DFT results

Q: What does optB88-vdW give for the (11-20) surface of BaPdP (P-6m2) (6.2 Å film)?
A: The N(E) within ~0.2 eV of E_F is 0.964 states/eV per atom.

Q: What does PBEsol+SOC give for a (100) film of BaYb2NiO5 (about 7 Å thick) (remark: 4f moments left out)?
A: The N(E) within ~0.2 eV of E_F is 0.381 states/eV per atom, the highest spin magnetic moment among all atomic sites is 0.947 μ_B and the maximum absolute m_orb over all atomic sites is 0.076 μ_B.

Task: estimate the rVV10 result for a 2D slab of ordered PtS₀.₅Te₁.₅ (C2/m) (2 layers thick).
Answer: N(E) within ~0.2 eV of E_F 0.164 states/eV per atom

Task: estimate the rMS-RPBEl result for the (11-20) surface of LaIrNi2 (R3m) (4.2 Å film).
Answer: N(E) within ~0.2 eV of E_F 1.222 states/eV per atom

Q: What does MGGAC give for a NiAs-type AlP(101̄0) slab (thickness t = 18.6 Å)?
A: The N(E) within ~0.2 eV of E_F is 0.108 states/eV per atom.

Q: What does PBEsol give for a Ba₂LaAu(110) slab (P4mm) (thickness t = 5.5 Å)?
A: The N(E) within ~0.2 eV of E_F is 1.600 states/eV per atom.

Q: What does MGGAC give for a (101)-cut slab of Y₅RuAg₄ (thickness t ≈ 10 Å (ordered-cell indices))?
A: The N(E) within ~0.2 eV of E_F is 0.740 states/eV per atom.

Q: What does r2SCAN give for the (110) surface of V5Cr4Zn (P4/mmm) (8.2 Å film)?
A: The N(E) within ~0.2 eV of E_F is 0.905 states/eV per atom.

Task: estimate the r2SCAN result for a LaCo₂Ga₅(100) slab (Immm) (thickness t = 6.0 Å).
Answer: N(E) within ~0.2 eV of E_F 0.806 states/eV per atom

Q: What does PBEsol give for a (112̄0)-cut slab of LiZrSe₂ (~11 Å thick)?
A: The N(E) within ~0.2 eV of E_F is 0.344 states/eV per atom.

Task: estimate the HSE06 result for a (100)-cut slab of Mo₂RuNi (~8 Å thick ({110} of the parent tetragonal lattice), outermost Ni replaced by Cu).
Answer: N(E) within ~0.2 eV of E_F 0.570 states/eV per atom

Q: What does r2SCAN give for SrMgGaGe2 (I-4m2)?
A: The N(E) within ~0.2 eV of E_F is 0.303 states/eV per atom.

Q: What does rev-vdW-DF2 give for the (110) surface of VW (P4/nmm) (8.7 Å film)?
A: The N(E) within ~0.2 eV of E_F is 0.964 states/eV per atom.

Q: What does WC give for a (0001) film of TiCo3 (about 8 Å thick, with Pt for the outermost Ti)?
A: The N(E) within ~0.2 eV of E_F is 1.115 states/eV per atom, the DOS spin polarization near E_F is -54.08 % and the highest spin magnetic moment among all atomic sites is 1.506 μ_B.

Q: What does PBEsol give for the (101) surface of IrPtSn4 (P4/mmm) (11.1 Å film)?
A: The N(E) within ~0.2 eV of E_F is 0.286 states/eV per atom.

Q: What does HSE06 give for MnNiN₂ (I4̄2d)?
A: The N(E) within ~0.2 eV of E_F is 0.622 states/eV per atom.